Task: estimate the CCSD(T)//ωB97X-D3(BJ) result for the gas-phase reaction e + Ag(PF₃) → Ag⁺ + PF₃ + 2e (remark: not checked against measurements).
Answer: 0 K thermochemical limit for the reaction 7.60 eV

Task: estimate the B2GP-PLYP-D3(BJ)//ωB97X-D3(BJ) result for the gas-phase dissociative ionization e⁻ + BH2(OEt) → BH2⁺ + OEt + 2 e⁻ (remark: not checked against measurements; a structure keeps a stray imaginary mode).
Answer: 0 K thermochemical limit for the reaction 14.16 eV

Task: estimate the PBE0-D3(BJ)//ωB97X-D3(BJ) result for the gas-phase ion-pair formation e⁻ + AsH2(OSiMe3) → AsH2⁻ + OSiMe3⁺ (rearranged) + e⁻ (remark: not checked against measurements).
Answer: 0 K thermochemical limit for the reaction 8.17 eV

Q: What does PBE0-D3(BJ)//ωB97X-D3(BJ) give for the gas-phase dissociative electron attachment e⁻ + Mo(EtCp)(CO)2(NO) → Mo(EtCp)(CO)2 + NO⁻ (remark: not checked against measurements)?
A: The 0 K thermochemical limit for the reaction is 3.25 eV.

Q: What does r2SCAN-D4//ωB97X-D3(BJ) give for the gas-phase dissociative electron attachment e⁻ + GaH(OEt) → GaH + OEt⁻ (remark: not checked against measurements)?
A: The 0 K thermochemical limit for the reaction is 0.89 eV.

Q: What does r2SCAN-D4//ωB97X-D3(BJ) give for the gas-phase dissociative electron attachment e⁻ + phenol → OPh + H⁻ (remark: not checked against measurements)?
A: The 0 K thermochemical limit for the reaction is 2.82 eV.

Task: estimate the r2SCAN-D4//ωB97X-D3(BJ) result for the O₂CH⁺ (isomerized) + Sr + 2e⁻ channel in electron-impact ionization of gas-phase Sr(O₂CH) (remark: not checked against measurements).
Answer: 0 K thermochemical limit for the reaction 12.59 eV

Task: estimate the CCSD(T)//ωB97X-D3(BJ) result for electron-impact dissociative attachment of CF₂I gas forming CFI and F⁻ (remark: not checked against measurements).
Answer: 0 K thermochemical limit for the reaction 0.71 eV

Q: What does CCSD(T)//ωB97X-D3(BJ) give for the dissociative attachment process e + PHBr → H + PBr⁻ in the gas phase (remark: not checked against measurements)?
A: The 0 K thermochemical limit for the reaction is 1.75 eV.

Task: estimate the CCSD(T)//ωB97X-D3(BJ) result for the gas-phase dissociative electron attachment e⁻ + SiHBr → SiH + Br⁻ (remark: not checked against measurements).
Answer: 0 K thermochemical limit for the reaction 0.43 eV

Task: estimate the r2SCAN-D4//ωB97X-D3(BJ) result for the gas-phase dissociative ionization e⁻ + Hf(OMe)2 → Hf(OMe) + OCH3⁺ (rearranged) + 2 e⁻ (remark: not checked against measurements).
Answer: 0 K thermochemical limit for the reaction 12.26 eV

Q: What does CCSD(T)//ωB97X-D3(BJ) give for the gas-phase dissociative electron attachment e⁻ + YOBr → YO + Br⁻ (remark: not checked against measurements)?
A: The 0 K thermochemical limit for the reaction is 0.77 eV.

Task: estimate the ωB97M-V//ωB97X-D3(BJ) result for electron-impact ion-pair formation from gas-phase IrI₂ giving IrI⁺ and I⁻ (remark: not checked against measurements).
Answer: 0 K thermochemical limit for the reaction 8.32 eV

Q: What does CCSD(T)//ωB97X-D3(BJ) give for the gas-phase dissociative ionization e⁻ + SiF(OEt) → Si(OEt) + F⁺ + 2 e⁻ (remark: not checked against measurements)?
A: The 0 K thermochemical limit for the reaction is 23.84 eV.

Task: estimate the ωB97M-V//ωB97X-D3(BJ) result for the gas-phase dissociative ionization e⁻ + Ga(allyl)3 → Ga(allyl)2 + allyl⁺ + 2 e⁻ (remark: not checked against measurements).
Answer: 0 K thermochemical limit for the reaction 10.46 eV

Task: estimate the PBE0-D3(BJ)//ωB97X-D3(BJ) result for the gas-phase dissociative electron attachment e⁻ + GeMe(NH2) → GeMe + NH2⁻ (remark: not checked against measurements).
Answer: 0 K thermochemical limit for the reaction 3.15 eV